Computed values

* gallium zinc oxide (amorphous, 5 Ga per 1 Zn), O atom (of a hydroxyl; neighbours Zn at 1.98 Å (which has 5 O), Ga at 2.11 Å (5 O), Ga at 2.18 Å (5 O); H at 0.969 Å; 0.97 Å from the defect) at interstitial H (charge +1; as a hydroxyl; nearest metals Ga at 2.4 Å, Zn at 2.4 Å, Ga at 2.6 Å, Ga at 3.1 Å and Ga at 3.2 Å): r2SCAN (remark: not checked against measurements; a learned potential made the glass; without the cell's charged background, about 0.2 eV higher per unit of positive charge; with the core hole its sign may differ) initial-state ΔBE(O 1s) vs. the O mean in the defect-free film 0.92 eV, initial-state oxygen 1s core-electron binding energy minus that of the same atom without the defect 1.86 eV
* clean Mo(110) single-crystal surface, ordered monolayer of the alcohol C12H26O (R-OH → RO* + ½ H2, R = dodecyl), 2-molecule cell, 4.09 molecules/nm²: r²SCAN+rVV10 on rev-vdW-DF2 geometries (remark: not checked against measurements) energy of reaction per attached molecule starting from the unfunctionalised substrate and the gas (negative if downhill) -2.74 eV, work function of the unfunctionalized surface 4.77 eV
* wurtzite ZnO (space group P63mc), H–vacancy complex (H(i)–Vac(O)), total magnetic moment 0 μB for q = +3 and 1 μB for q = +2, metastable configuration at q = +2: r2SCAN (remark: one charge is never the lowest (negative U); the pair isn't bound at some charges; such barriers missed their lab check, and real ones can be far lower) hole capture barrier Eb (classical, CCD, initial charge state q = +2) 0.01 eV
* clean (110) facet of W, reaction [C4H3N]H* + HfCl4 → [C4H3N]HfCl3* + HCl at a full inhibitor layer of pyrrole (bound by pyrrole → C4H4N* + ½ H2; 4.7 per nm²), 1.48 nm² supercell, gas pressure 10 Pa: transition-state theory on rev-vdW-DF2//r²SCAN+rVV10 (remark: not checked against measurements; with estimated vibrations) base-10 logarithm of the per-site net rate in s⁻¹ at 150 °C, assuming no competing reactions -9.6, base-10 logarithm of the per-site net rate in s⁻¹ at 250 °C, assuming no competing reactions -8.0, base-10 logarithm of the per-site net rate in s⁻¹ at 350 °C, assuming no competing reactions -6.9
* C on Se's site in free-standing monolayer GaSe: HSE06 (remark: a charge is only barely stable) q at EF = E_VBM + Eg/2 0.00 e, highest stable charge state 1 e, minimum stable defect charge q_min -1 e
* amorphous InGaZnO4 (a-InGaZnO4), O atom (neighbours Ga at 1.93 Å (which has 5 O), In at 2.22 Å (5 O), In at 2.27 Å (4 O), In at 2.34 Å (6 O); 2.65 Å from the defect) at an O vacancy (charge +1; the missing O was bonded to 1 In and 3 Zn; nearest metals Zn at 2.0 Å, In at 2.1 Å, Zn at 2.2 Å, Zn at 2.5 Å and Zn at 3.4 Å): r2SCAN (remark: a learned potential made the glass; it may ionize in a larger cell; this form is never the stable one in HSE06) Ns↑ − Ns↓ in the atom's PAW sphere 0.009 electrons, α minus β p-electron population in the atom's PAW sphere 0.047 electrons
* amorphous HfO2 with 6.7 OH per nm², reaction O-H* + EtI → O-C2H5* + HI (EtI = iodoethane), 1.19 nm² cell, gas at 10 Pa: transition-state theory on ωB97M-V//r²SCAN+rVV10 (remark: r2SCAN+rVV10 missed its lab check on sticking probabilities; one patch of a glass that a learned potential made; the saddle may be that of another motion) Arrhenius activation energy at 250 °C, relative to the adsorbed state 1.27 eV, log10 of the forward rate constant from the adsorbed state (s⁻¹) at 250 °C -0.2, log10(k_rev/s⁻¹) at 250 °C 6.8, log10 of the reaction probability per impingement at T = 250 °C -8.6
* ZrCl4(s) → ZrCl4(g), chain-like P2/c structure with a 2-formula-unit primitive cell: rev-vdW-DF2 (remark: this method missed its lab check on differences between like compounds; probably too high, as the crystal has no thermal expansion or disorder) sublimation entropy ΔS_sub at 298 K and 1 bar 187 J/(mol K)
* dissociative electron attachment to gas-phase RuO producing Ru⁻ and O: ωB97M-V//ωB97X-D3(BJ) (remark: not checked against measurements; an atom's spin-orbit lowering may be too small) thermochemical threshold Eth(0 K) 3.71 eV
* Al(CH3)2Cl···SiH3N(CH3)2 reactant complex on the gas-phase ligand-exchange pathway to Al(N(CH3)2)(CH3)Cl + SiH3CH3, spin multiplicity 1: ωB97X-D3(BJ) molar entropy at 298 K and 1 bar referenced to the isolated reactants -200.7 J/(mol K), overall charge on the first reactant's atoms by Hirshfeld (stockholder) partitioning -0.29 e
* dissociation of adsorbed CHCHCCH into adsorbed CHCHCC and H on Cu(111): harmonic transition-state theory on RPBE//rev-vdW-DF2 log10(kf/s⁻¹) at 200 °C 0.6, log10(kf/s⁻¹) at 300 °C 3.0, log10(kf/s⁻¹) at 400 °C 4.6, log10 of the reverse reaction rate per site in s⁻¹ at unit coverages and 300 °C 5.2
* zinc-blende BP (space group F-43m), interstitial As, charge -1, no free-carrier scattering, 1e20 defects/cm³: HSE06 (partly with r²SCAN force constants) + T-matrix and Boltzmann transport (remark: the same calculation in r2SCAN missed its lab check on dopants that give free carriers; from a small supercell, whose images affect the defect strongly) lattice thermal conductivity (LTC) at T = 200 K 217 W/(m K), lattice thermal conductivity (LTC) at T = 400 K 109 W/(m K), lattice thermal conductivity (LTC) at T = 600 K 79.8 W/(m K)
* low-cristobalite SiO2(101) (NH2 coverage: 4.9 nm⁻²), band of the C-H stretch of CH3 bonded to N (mixed with the antisymmetric C-H stretch of CH3 bonded to C; the higher in wavenumber of 2 such; 2 modes per cell) at the reacting site after the step N-H* + Hf(NEtMe)4 → N-Hf(NEtMe)3* + HNEtMe, 1.6 nm² per periodic cell: r²SCAN+rVV10 (remark: such values missed their lab check in r2SCAN+rVV10; one of several forms of this termination; the product may have lower forms) minimum harmonic wavenumber among the band's modes 3066 cm^-1, highest harmonic normal-mode frequency within the band 3088 cm^-1, ω_harm for an E-field along the surface normal 3072 cm^-1, infrared absorption wavenumber (harmonic approx., in-plane field) 3086 cm^-1
* aqueous oxidation of the Si-Si bond of Si(OH)-Si across the dimer of a nine-atom cage cut from Si(100) and capped with H (a cluster model of silicon) by H2O2, 3 additional explicit water molecules, 1 M etchant, stepwise oxidation: r²SCAN-D4/SMD//B3LYP-D4 (remark: this method missed its lab check; in ωB97M-V/SMD it lies below a neighboring minimum, so is no barrier from that side) G_rel of the Si–O bond-forming, H-transfer transition state TS1 (25 °C, zero at separated reactants) 58.8 kJ/mol
* amorphous In-Ga-Zn-O (In:Ga:Zn = 4:2:3), O atom (bonded to 2 Ga and 1 Zn; to 2 Ga and 2 Zn without the defect; 2.44 Å from the defect) at an O vacancy holding one H (charge -1; as H on metal; the missing O was bonded to 1 In, 1 Ga and 2 Zn; nearest metals Zn at 1.6 Å, In at 2.0 Å, In at 2.2 Å, Zn at 2.3 Å and Ga at 3.0 Å): r2SCAN (remark: such values missed their lab check; a learned potential made the glass; it may ionize in a larger cell; metals trap two of the electrons, and in HSE06 such forms are almost never as stable as charge +1) oxygen-17 quadrupolar coupling C_Q 4.77 MHz, asymmetry parameter η of the electric field gradient tensor 0.43
* the gas-phase ion-pair formation e⁻ + Si(iPr)F2 → SiF2⁻ + iPr⁺ + e⁻: B2GP-PLYP-D3(BJ)//ωB97X-D3(BJ) (remark: not checked against measurements) thermochemical threshold Eth(0 K) 8.56 eV